Computed values

* amorphous InGaZnO4 (cooled at 270 K/ps), In atom (neighbours O at 2.06, 2.19, 2.27, 2.38 and 2.54 Å; H at 1.75 Å; nearest metal Zn at 3.09 Å; 1.75 Å from the defect) at interstitial H (charge -1; as H on metal; nearest metals In at 1.8 Å, Zn at 2.0 Å, Zn at 2.5 Å, Ga at 3.2 Å and Zn at 3.2 Å): r²SCAN (remark: not checked against measurements; a learned potential made the glass; usually not the lowest form at this charge; includes a lasting rearrangement of the glass; without the cell's charged background, about 0.2 eV higher per unit of positive charge; with the core hole its sign may differ) initial-state In 1s binding-energy shift (relative to its element's mean in the defect-free film) 0.12 eV, initial-state In 1s binding-energy shift (relative to the same atom without the defect) -0.17 eV